yttrium metaborate (#72), (100) biaxial strain, ε∥ = +2.4%, ε⊥ = 0
functional: r²SCAN+SOC
electron effective mass: 1.09 electron masses

C3Si2 (R3m)
functional: GFN1-xTB (tight binding)
electron effective mass: 0.62 electron masses

beta-CdH2O2
functional: revTPSS
electron effective mass: 0.31 electron masses

Mg2ZnO3 (#164), (0001) in-plane biaxial strain of +1.2%
functional: r2SCAN meta-GGA
electron effective mass: 0.33 electron masses

WMoO4 (Cm), at 2 GPa
functional: PBE+D3(BJ)
remark: doubtful
electron effective mass: 0.65 electron masses

Y2ScAlO6 (I4/m)
functional: DFT (PBE)
electron effective mass: 0.81 electron masses

BaSrSnTiO6 (#47), under uniaxial strain of +1.5% in the [001] direction
functional: DFT (PBEsol)
electron effective mass: 0.40 electron masses

SnGe3Se4 (Cc)
functional: r²SCAN+rVV10
electron effective mass: 0.22 electron masses

Sr2CdWO6 (#44)
functional: r²SCAN+D3(BJ)-ATM
remark: doubtful
electron effective mass: 2.14 electron masses

calcium fluoride (#62)
functional: DFT-LDA
electron effective mass: 0.52 electron masses

Al3As2Sb (#156), (10-10) in-plane biaxial strain of +0.5%
functional: DFT (PBEsol)
remark: doubtful
electron effective mass: 0.10 electron masses

GaAlS3 (#12)
functional: DFT (PBE)
electron effective mass: 0.17 electron masses

GeSi3O8 (#47), under uniaxial strain of -1.5% in the [001] direction
functional: SCAN
electron effective mass: 0.44 electron masses

K6NbAsSe8 (#146)
functional: r2SCAN meta-GGA
electron effective mass: 0.68 electron masses

Al2GaAs3 (#119), (110) in-plane biaxial strain of +3%
functional: PBEsol+D3
electron effective mass: 0.08 electron masses

yttrium niobate (#4), under uniaxial strain of +1.5% in the [001] direction
functional: r2SCAN meta-GGA
electron effective mass: 1.77 electron masses

rhombohedral perovskite GaLaO3
functional: r2SCAN meta-GGA
electron effective mass: 0.48 electron masses

lithium thiogallate (#160)
functional: DFT (PBE)
electron effective mass: 0.38 electron masses

BiFe2AlO6 (R3), -2.4% biaxial strain in the (0001) plane
functional: revPBE
electron effective mass: 1.82 electron masses

WMoTe4 (P-6m2), +1.5% biaxial strain in the (0001) plane, other dimensions held
functional: optB88-vdW
electron effective mass: 0.81 electron masses

InGaAlP3 (#44), (001) biaxial strain, ε∥ = +3%, ε⊥ = 0
functional: revPBE
electron effective mass: 0.09 electron masses

HgZn3S4 (#156)
functional: PW91
electron effective mass: 0.12 electron masses

InAl4Sb5 (#160)
functional: DFT (PBEsol)
remark: doubtful
electron effective mass: 0.16 electron masses

BiSbTa2O4S4, sheet
functional: DFT (PBEsol)
electron effective mass: 0.51 electron masses